We ran PET-OMat-S (machine-learned potential) on Pt3Pd5 in I-4m2 and found that its K$_{0}$ is 193 GPa.
We ran PET-OMat-S (machine-learned potential) on Mn4Pt5 in I4/mmm (remark: not the ground state) and found that its K$_{0}$ is 144 GPa.
When KBaBi in P-62m is calculated with PET-OMat-S (machine-learned potential), the K$_{0}$ is 19 GPa.
When B2 CuTi in Pm-3m is calculated with PET-OMat-S (machine-learned potential), the K$_{0}$ is 123 GPa.
When CaLaNi$_{4}$As$_{4}$ in P4/mmm is calculated with DFT (PBEsol), the K$_{0}$ is 109 GPa.
We ran r2SCAN meta-GGA on Ni5CdP in P4/mmm (on the lattice of Ni5InP) and found that its K$_{0}$ is 179 GPa.
We ran r2SCAN meta-GGA on spinel Ni$_{2}$GeO$_{4}$ and found that its K$_{0}$ is 211 GPa. As measured, Ni2GeO4 (Fd-3m) has a bulk modulus of 203 GPa.
We ran r2SCAN meta-GGA on chalcopyrite AuInTe$_{2}$ and found that its K$_{0}$ is 49 GPa.
When Ti$_{2}$CuAl in Pmmm is calculated with PET-OMat-S (machine-learned potential), the K$_{0}$ is 115 GPa.
We ran DFT (PBEsol) on WZn$_{6}$ in Fm$\bar{3}$m and found that its K$_{0}$ is 117 GPa.
When Ag$_{2}$TiN$_{2}$ in P$\bar{3}$m1 is calculated with DFT (PBEsol), the K$_{0}$ is 168 GPa.
We ran MACE-MPA-0 (machine-learned potential) on BaAgNiAl5 in C2/c and found that its K$_{0}$ is 70 GPa.
When Ca$_{2}$Pd$_{6}$B in Fm$\bar{3}$m is calculated with PET-MAD-S 1.6 (machine-learned potential), the K$_{0}$ is 112 GPa.
When NaRb2Ag3BiSb in R3m is calculated with PET-OMat-S (machine-learned potential), the K$_{0}$ is 8 GPa.
We ran DFT (PBEsol) on WRuCoAl in Pmmm and found that its K$_{0}$ is 252 GPa.
We ran SevenNet-l3i5 (machine-learned potential) on La$_{3}$Mg$_{4}$Tb in P4/mmm and found that its K$_{0}$ is 37 GPa.
We ran DFT (PBEsol) on Cu9AuSn2 in P4/mmm (on the lattice of Pd9AuSn2) and found that its K$_{0}$ is 55 GPa.
We ran HSE06 hybrid DFT on Cu$_{3}$P$_{2}$O$_{8}$ in P$\bar{1}$ (remark: not the ground state) and found that its K$_{0}$ is 62 GPa.
We ran SevenNet-l3i5 (machine-learned potential) on PdAuSb$_{2}$ in P$\bar{3}$m1 (P = 2 GPa) and found that its K$_{0}$ is 99 GPa.
When AgLaSe$_{2}$ in R$\bar{3}$m is calculated with MACE-MPA-0 (machine-learned potential), the K$_{0}$ is 50 GPa.
We ran EAM (force field) on Ta2MoCo9 in R3m and found that its K$_{0}$ is 195 GPa.
When MgSnF$_{6}$ in Fm$\bar{3}$m is calculated with MACE-MPA-0 (machine-learned potential), the K$_{0}$ is 71 GPa.
We ran PET-OMat-S (machine-learned potential) on Sc4AgNi2Mg in R-3m and found that its K$_{0}$ is 78 GPa.
When V$_{7}$Co in I4/mmm is calculated with DFT (PBEsol), the K$_{0}$ is 211 GPa.